Simulation summary

NdPa2O6 (space group P-3m1, #164) by hybrid DFT (HSE06) (remark: 4f levels left out) → computed VBM–CBM gap 0.88 eV